Computed values

amorphous InGaZnO4 quenched at 270 K/ps, O atom (neighbours Ga at 1.83 Å (which has 3 O), In at 2.05 Å (4 O), In at 2.15 Å (6 O); 3.7 Å from the defect) at an O vacancy holding one H (charge 0; as H on metal; the missing O was bonded to 2 In and 1 Ga; nearest metals In at 2.0 Å, In at 2.1 Å, Ga at 2.2 Å, Ga at 3.4 Å and In at 3.5 Å)
functional: r²SCAN
remark: a learned potential made the glass; the structure isn't a minimum in HSE06; this form is never the stable one in HSE06
s-like net spin within the atom's PAW radius: 0.005 electrons
p-projected spin density integrated over the atomic PAW sphere: 0.076 electrons